Computed values

a-In–Ga–Zn–O with cation ratio In:Ga:Zn = 2:2:1, O atom (bonded to 1 In, 2 Ga and 1 Zn; 2.66 Å from the defect) at interstitial H (charge +1; as a hydroxyl; nearest metals Ga at 2.4 Å, In at 2.5 Å, Ga at 2.7 Å, Ga at 2.8 Å and In at 3.2 Å)
functional: HSE06 on r²SCAN geometries
remark: such values missed their lab check; a learned potential made the glass; the sign means little, as η is near 1
¹⁷O quadrupolar coupling constant C_Q: -3.96 MHz

4H-SiC, vacancy–vacancy complex (Vac(C)–Vac(C)), 4H polytype, charge -2, on the C site with 4 Si at 1.89 Å, atom: C with 4 Si at 1.84 to 1.89 Å, 3.2 Å from the defect
functional: HSE06 ΔSCF on r²SCAN geometries
remark: such values missed their lab check
C 1s core-level shift relative to the same site in the perfect crystal: -1.16 eV
C 1s core-level binding energy shift relative to the average over C sites in the perfect crystal: -1.18 eV